Computed values

Formula	System	Method	Remark	Result
amorphous In-Ga-Zn oxide (In:Ga:Zn = 1:3:6)	O atom (bonded to 1 In, 1 Ga and 2 Zn; to 1 In, 1 Ga and 1 Zn without the defect; 3.91 Å from the defect) at interstitial H (charge -1; as a hydroxyl; nearest metals Zn at 2.4 Å, Zn at 2.4 Å, Zn at 2.6 Å, Ga at 2.7 Å and Ga at 2.8 Å)	LAK on r2SCAN geometries	such values missed their lab check; a learned potential made the glass; metals trap two of the electrons, and in HSE06 such forms are almost never as stable as charge +1; includes a lasting rearrangement of the glass; the sign means little, as η is near 1	quadrupole coupling C_Q of ¹⁷O -3.22 MHz
monoclinic Hf0.5Zr0.5O2, space group P21/c, doped with gadolinium (6.25% of cation sites) and containing 1.56% compensating oxygen vacancies	clamped to the polar phase's (001) plane at -3% biaxial strain, in its own lowest orientation, one quasi-random Hf15Zr15Gd2O63 cell	r2SCAN+rVV10	not checked against measurements	mean static permittivity (at fixed strain) 17.4; static permittivity normal to the film (at fixed strain, with its long axis along the film's normal and its twofold axis in the film's plane) 15.2; mean optical permittivity 4.70; lowest principal static permittivity (at fixed strain) 15.0; middle principal static permittivity (at fixed strain) 18.0; highest principal static permittivity (at fixed strain) 19.1